We ran DFT (PBEsol) on the (100) facet of MnMgGe in P4/nmm, No. 129 (5.7 Å thick) and found that its mean distance to the nearest neighbour is 2.525 Å, its distance between the film's outermost nuclei is 4.029 Å and its shortest distance between two atoms is 2.405 Å.

When a neutral nickel vacancy (VNi) (site 1 of 3) in AgNi₄La₂P₃ in P4̄m2, No. 115 (30-atom host supercell) is calculated with DFT (PBEsol), the mean outward shift of the defect site's first shell of neighbours is 0.104 Å and the largest shift of a host atom is 0.181 Å.

When an aluminum substitutional on tin (AlSn) in Sn₃NiPd₂La₃ in P31m, No. 157 (substitution level 1/9) is calculated with hybrid DFT (HSE06), the substitution energy is 0.41 eV.

We ran hybrid DFT (HSE06) on the (101̄1) facet of Ca₂BaP₂ in P3̄m1, No. 164 (14.5 Å thick) and found that its mean distance to the nearest neighbour is 2.955 Å, its distance between the film's outermost nuclei is 12.89 Å and its shortest distance between two atoms is 2.829 Å.

We ran DFT (PBEsol) on FeTi2Si2 in C2/m and found that its energy of formation is -0.79 eV/atom.

We ran hybrid DFT (HSE06) on Ag substituting for Ni in Ni2AuSn4 in R-3m (1 in 8) and found that its substitution energy is 1.32 eV.

When Na2TeI6 in R-3 is calculated with PET-OMat-S+D3(BJ) (machine-learned potential), the energy of formation is -0.96 eV/atom.

When a rubidium substitutional on barium (RbBa) (site 2 of 2) in TiZr₂Ba₃O₉ in P3̄m1, No. 164 (substitution level 1/9) is calculated with hybrid DFT (HSE06), the calculated widest gap near the Fermi level is 3.988 eV, the calculated gap between filled and empty levels is 0.000 eV and the largest spin moment on one atom is 0.059 μB.